Computed values

Q: What does r2SCAN+rVV10 give for SrS₂O₆ [R3, no. 146]?
A: The calculated bandgap in the monolayer limit is 6.40 eV and the calculated E_g,dir (monolayer) is 6.57 eV.

Task: estimate the HSE06 hybrid DFT result for ZnSeO3·H2O [P21/c].
Answer: calculated bandgap in the monolayer limit 6.22 eV

Q: What does r2SCAN+rVV10 give for C₆H₄Cl₂CuN₂S [P2₁/m, no. 11]?
A: The calculated bandgap in the monolayer limit is 1.24 eV and the calculated E_g,dir (monolayer) is 1.30 eV.

Q: What does HSE06 hybrid DFT give for Mg₃VBr₈ [R-3m, no. 166]?
A: The calculated bandgap in the monolayer limit is 4.42 eV.

Task: estimate the r2SCAN+rVV10 result for PdTe₄ [Pmna, no. 53].
Answer: calculated bandgap in the monolayer limit 0.00 eV

Task: estimate the HSE06 hybrid DFT result for CrSI [Pmmn].
Answer: calculated bandgap in the monolayer limit 1.47 eV

Task: estimate the HSE06 hybrid DFT result for BiCuP₂Se₆ [P-31c, no. 163].
Answer: calculated bandgap in the monolayer limit 1.96 eV

Q: What does HSE06 hybrid DFT give for BS [R3m, no. 160]?
A: The calculated bandgap in the monolayer limit is 3.86 eV.

Q: What does r2SCAN+U+rVV10 give for Mg₃MnCl₈ [R-3m, no. 166]?
A: The calculated bandgap in the monolayer limit is 4.65 eV and the calculated E_g,dir (monolayer) is 4.65 eV.

Q: What does HSE06 hybrid DFT give for PtSnSe₄ [P2/m, no. 10]?
A: The calculated bandgap in the monolayer limit is 1.55 eV.

Task: estimate the HSE06 hybrid DFT result for Ga2Te3 [C2/m].
Answer: calculated bandgap in the monolayer limit 0.77 eV

Task: estimate the HSE06 hybrid DFT result for EuYbH₂I₂ [P4mm, no. 99].
Answer: calculated bandgap in the monolayer limit 2.59 eV

Q: What does HSE06 hybrid DFT give for NpIClF [R3m, no. 160]?
A: The calculated bandgap in the monolayer limit is 3.56 eV.

Task: estimate the HSE06 hybrid DFT result for Cd(H₂PO₃)₂·H₂O [P-1, no. 2].
Answer: calculated bandgap in the monolayer limit 6.52 eV

Q: What does HSE06 hybrid DFT give for WS2 [P-6m2]?
A: The calculated bandgap in the monolayer limit is 2.34 eV.

Q: What does r2SCAN+rVV10 give for BaAuS₆ [P-1, no. 2]?
A: The calculated bandgap in the monolayer limit is 0.10 eV, the calculated E_g,dir (monolayer) is 0.26 eV and the calculated SOC-included band gap E_g of the monolayer is 0.10 eV.

Task: estimate the HSE06 hybrid DFT result for MoCl₃ [C2/m, no. 12].
Answer: calculated bandgap in the monolayer limit 3.73 eV

Task: estimate the HSE06 hybrid DFT result for PSeS₃ [P2₁/c, no. 14].
Answer: calculated bandgap in the monolayer limit 2.82 eV

Task: estimate the HSE06 hybrid DFT result for MnSb₄Se₇ [Cm, no. 8].
Answer: calculated bandgap in the monolayer limit 0.97 eV

Q: What does r2SCAN+U+rVV10 give for CdMn₂Cl₆ [C2/m, no. 12]?
A: The calculated bandgap in the monolayer limit is 4.17 eV.

Task: estimate the r2SCAN+rVV10 result for Sr₃Cu [Cmcm, no. 63].
Answer: calculated bandgap in the monolayer limit 0.00 eV

Q: What does HSE06 hybrid DFT give for SnTeSe₄ [P2/m, no. 10]?
A: The calculated bandgap in the monolayer limit is 0.88 eV.

Q: What does HSE06 hybrid DFT give for C8H4KNO2 [P21/c]?
A: The calculated bandgap in the monolayer limit is 3.88 eV.

Task: estimate the HSE06 hybrid DFT result for MgGa₂S₄ [R-3m, no. 166].
Answer: calculated bandgap in the monolayer limit 2.44 eV